Simulation summary

With PBEsol ΔSCF on r2SCAN+rVV10 geometries, we obtain for a surface Pt atom (bonded to 9 Pt, and to N of the adsorbate; 0.2 Å above the adsorbate-free surface's top heavy atom; one of 2 alike) beside intact adsorbed Hf(NMe2)4 on clean Pt(111) (coverage 0.94 × 10¹⁴ cm⁻²) (remark: its lab check passed, but had no case like this) a Pt 4f7/2 binding energy (referenced to the Fermi level, calibrated to one measured line) of 71.50 eV and a Pt 4f7/2 binding energy shift relative to the substrate peak of 0.43 eV. Calculations on a Pt atom (in C8H13Pt; bonded to 7 C) of the adsorbed product of the step Pt(MeCp)Me3 → Pt(MeCp)Me2* + Me* on clean Rh(111) (coverage 1.01 × 10¹⁴ cm⁻²) with r2SCAN ΔSCF on r2SCAN+rVV10 geometries (remark: its lab check passed, but had no case like this; its calibration, in a metal, may not carry over; the product may have lower forms; a charge-transfer final state, so the main line may lie higher; about the mean of a spin-split line; less sure for a transition metal in a compound) yield a Pt 4f7/2 binding energy (referenced to the Fermi level, calibrated to one measured line) of 71.65 eV.